Calculated properties

According to GGA-PBEsol, FeNi₇ (space group No. 187) has a stiffness matrix element C44 of 71.82 GPa, a Poisson's ratio from the Hill-averaged bulk and shear moduli of 0.318, a longitudinal wave speed cL in a polycrystal of 6.175 km s⁻¹, a transverse sound velocity vt of the polycrystalline aggregate of 3.191 km s⁻¹ and an elastic Debye temperature θD of 485.6 K.

At the MACE-MPA-0 (machine-learned potential) level, Fe₄Si₃Ti (space group No. 123) shows a stiffness matrix element C44 of 137.5 GPa, a Poisson's ratio from the Hill-averaged bulk and shear moduli of 0.288, a longitudinal wave speed cL in a polycrystal of 8.150 km s⁻¹, a transverse sound velocity vt of the polycrystalline aggregate of 4.448 km s⁻¹ and an elastic Debye temperature θD of 667.6 K.

At the PET-MAD-S 1.6 (machine-learned potential) level, SnGeSb (space group P-3m1) shows a stiffness matrix element C44 of 0.57 GPa and a Poisson's ratio from the Hill-averaged bulk and shear moduli of 0.354.

At the rigid-ion Morse (force field) level, zinc metasilicate (space group No. 161) shows a stiffness matrix element C44 of 50.51 GPa, a Poisson's ratio from the Hill-averaged bulk and shear moduli of 0.326, a longitudinal wave speed cL in a polycrystal of 7.386 km s⁻¹, a transverse sound velocity vt of the polycrystalline aggregate of 3.756 km s⁻¹ and an elastic Debye temperature θD of 605.8 K.

According to MACE-MPA-0 (machine-learned potential), Al₃BiTe₂ (space group No. 139) has a stiffness matrix element C44 of 20.84 GPa, a Poisson's ratio from the Hill-averaged bulk and shear moduli of 0.250, a longitudinal wave speed cL in a polycrystal of 3.661 km s⁻¹, a transverse sound velocity vt of the polycrystalline aggregate of 2.113 km s⁻¹ and an elastic Debye temperature θD of 237.2 K.

At the PET-MAD-S 1.6 (machine-learned potential) level, CdGa₂Ti (space group No. 123) shows a stiffness matrix element C44 of 37.52 GPa, a Poisson's ratio from the Hill-averaged bulk and shear moduli of 0.313, a longitudinal wave speed cL in a polycrystal of 4.408 km s⁻¹, a transverse sound velocity vt of the polycrystalline aggregate of 2.301 km s⁻¹ and an elastic Debye temperature θD of 299.1 K.

At the BEEF-vdW level, Cd₅HgS₄Te₂ (space group No. 156) shows a stiffness matrix element C44 of 11.53 GPa, a Poisson's ratio from the Hill-averaged bulk and shear moduli of 0.355, a longitudinal wave speed cL in a polycrystal of 3.340 km s⁻¹, a transverse sound velocity vt of the polycrystalline aggregate of 1.582 km s⁻¹ and an elastic Debye temperature θD of 170.3 K.

According to PET-OMat-S (machine-learned potential), Ca₃InNi₈ (space group No. 160) has a stiffness matrix element C44 of 43.19 GPa, a Poisson's ratio from the Hill-averaged bulk and shear moduli of 0.302, a longitudinal wave speed cL in a polycrystal of 5.010 km s⁻¹, a transverse sound velocity vt of the polycrystalline aggregate of 2.670 km s⁻¹ and an elastic Debye temperature θD of 360.5 K.

According to MACE-MPA-0 (machine-learned potential), BrIN₂Pb₄ (space group No. 166) has a stiffness matrix element C44 of 16.92 GPa, a Poisson's ratio from the Hill-averaged bulk and shear moduli of 0.366, a longitudinal wave speed cL in a polycrystal of 2.834 km s⁻¹, a transverse sound velocity vt of the polycrystalline aggregate of 1.302 km s⁻¹ and an elastic Debye temperature θD of 147.5 K.

At the PET-OMat-S (machine-learned potential) level, TaTiNbMo5 (space group I4mm) shows a stiffness matrix element C44 of 43.50 GPa, a Poisson's ratio from the Hill-averaged bulk and shear moduli of 0.374, a longitudinal wave speed cL in a polycrystal of 5.325 km s⁻¹, a transverse sound velocity vt of the polycrystalline aggregate of 2.390 km s⁻¹ and an elastic Debye temperature θD of 316.3 K.

According to GGA-PBEsol, IKO₆Pt (space group No. 149) has a stiffness matrix element C44 of 15.24 GPa, a Poisson's ratio from the Hill-averaged bulk and shear moduli of 0.296, a longitudinal wave speed cL in a polycrystal of 4.162 km s⁻¹, a transverse sound velocity vt of the polycrystalline aggregate of 2.241 km s⁻¹ and an elastic Debye temperature θD of 298.2 K.

At the MACE-MPA-0 (machine-learned potential) level, VRh2 (space group I4/mmm) shows a stiffness matrix element C44 of 109.0 GPa, a Poisson's ratio from the Hill-averaged bulk and shear moduli of 0.307, a longitudinal wave speed cL in a polycrystal of 5.767 km s⁻¹, a transverse sound velocity vt of the polycrystalline aggregate of 3.045 km s⁻¹ and an elastic Debye temperature θD of 421.9 K.